## β-cristobalite silicon(IV) oxide (I-42d), (001)-plane biaxial strain: +2%, cell clamped out of plane
DFT-PBEsol results
mean distance to the nearest neighbour: 1.620 Å
shortest distance from O to its first shell of neighbours: 1.620 Å
longest distance from O to its first shell of neighbours: 1.620 Å

## fluorite-type PtAl2 (Fm-3m), on the lattice of PtGa2
DFT-PBEsol results
mean distance to the nearest neighbour: 2.564 Å
mean distance from the Al site to its 4 nearest neighbours: 2.564 Å

## LaAl (Cmcm), using the LaGa cell parameters
DFT-PBEsol results
mean distance to the nearest neighbour: 2.882 Å
mean distance from the Al site to its 2 nearest neighbours: 2.564 Å

## Au2InSn (P-6m2)
DFT-PBEsol results
remark: doubtful
mean distance to the nearest neighbour: 2.806 Å
lattice constant c: 5.580 Å

## cubic BAs (F-43m), +2.4% biaxial strain in the (110) plane, other dimensions held
DFT-PBEsol results
mean distance to the nearest neighbour: 2.092 Å
shortest distance from As to its first shell of neighbours: 2.092 Å
longest distance from As to its first shell of neighbours: 2.115 Å

## In2AlN3 (Imm2), on the lattice of Ga2AlN3
DFT-PBEsol results
mean distance to the nearest neighbour: 1.851 Å
mean distance from the In site to its 4 nearest neighbours: 2.014 Å

## PdAsSe (P213), on the lattice of NiAsSe
DFT-PBEsol results
mean distance to the nearest neighbour: 2.388 Å
mean distance from the Pd site to its 6 nearest neighbours: 2.407 Å

## Sc3InB (Pm-3m), using the Sc3InN cell parameters
DFT-PBEsol results
mean distance to the nearest neighbour: 2.393 Å
mean distance from the B site to its 6 nearest neighbours: 2.210 Å

## TaW2Nb (Pmmm), using the TaW2Mo cell parameters
DFT-PBEsol results
mean distance to the nearest neighbour: 2.743 Å
mean distance from the Nb site to its 8 nearest neighbours: 2.750 Å

## Ta2RhAl5 (P4/mmm), using the W2RhAl5 cell parameters
DFT-PBEsol results
mean distance to the nearest neighbour: 2.690 Å
mean distance from the Ta site to its 12 nearest neighbours: 2.755 Å

## gallium monoarsenide (GaAs), applied [110]–[001] shear of +1.5%
DFT-PBEsol results
mean distance to the nearest neighbour: 2.456 Å
shortest distance from Ga to its first shell of neighbours: 2.456 Å
longest distance from Ga to its first shell of neighbours: 2.471 Å

## Zn2STe (P3m1), (0001)-plane biaxial strain: -3%, cell clamped out of plane
DFT-PBEsol results
mean distance to the nearest neighbour: 2.357 Å
shortest distance from Te to its first shell of neighbours: 2.521 Å
longest distance from Te to its first shell of neighbours: 2.593 Å

## NbC (P63/mmc), on the lattice of NbN
DFT-PBEsol results
mean distance to the nearest neighbour: 2.193 Å
mean distance from the C site to its 6 nearest neighbours: 2.193 Å

## Ni3Ge (Pm-3m), on the lattice of Ni3Sn
DFT-PBEsol results
mean distance to the nearest neighbour: 2.601 Å
mean distance from the Ge site to its 12 nearest neighbours: 2.601 Å

## TaCoNiAl (P4mm), using the TaRuNiAl cell parameters
DFT-PBEsol results
mean distance to the nearest neighbour: 2.570 Å
mean distance from the Co site to its 14 nearest neighbours: 2.780 Å

## gallium(III) antimonide (GaSb), +2.25% strain along the [111] axis, no transverse cell relaxation
DFT-PBEsol results
mean distance to the nearest neighbour: 2.660 Å
shortest distance from Sb to its first shell of neighbours: 2.660 Å
longest distance from Sb to its first shell of neighbours: 2.683 Å

## HfNb3N4 (P-6m2), using the HfZr3N4 cell parameters
DFT-PBEsol results
mean distance to the nearest neighbour: 2.261 Å
mean distance from the Nb site to its 6 nearest neighbours: 2.264 Å

## L12 scandium trialuminide (Pm-3m), (111)-plane biaxial strain: +2.4%, cell clamped out of plane
DFT-PBEsol results
mean distance to the nearest neighbour: 2.902 Å
shortest distance from Sc to its first shell of neighbours: 2.902 Å
longest distance from Sc to its first shell of neighbours: 2.948 Å

## CsK2Bi (Fm-3m), using the CsK2Sb cell parameters
DFT-r2SCAN results
mean distance to the nearest neighbour: 3.744 Å
mean distance from the Bi site to its 8 nearest neighbours: 3.744 Å

## zinc-blende beryllium selenide (F-43m), +1.5% strain along the [111] axis, no transverse cell relaxation
DFT-PBEsol results
mean distance to the nearest neighbour: 2.230 Å
shortest distance from Be to its first shell of neighbours: 2.230 Å
longest distance from Be to its first shell of neighbours: 2.247 Å

## CsAu3Te2 (P-3m1), using the CsAu3Se2 cell parameters
DFT-r2SCAN results
mean distance to the nearest neighbour: 2.800 Å
mean distance from the Te site to its 3 nearest neighbours: 2.604 Å

## PbSiGe2 (P-4m2), using the SnSiGe2 cell parameters
DFT-PBEsol results
mean distance to the nearest neighbour: 2.468 Å
mean distance from the Pb site to its 4 nearest neighbours: 2.637 Å

## V3Sn (Pm-3n), using the V3Ge cell parameters
DFT-PBEsol results
mean distance to the nearest neighbour: 2.421 Å
mean distance from the Sn site to its 12 nearest neighbours: 2.629 Å

## caesium bromide (CsBr) (Fm-3m), using the CsI cell parameters
DFT-PBEsol results
mean distance to the nearest neighbour: 3.823 Å
mean distance from the Br site to its 6 nearest neighbours: 3.823 Å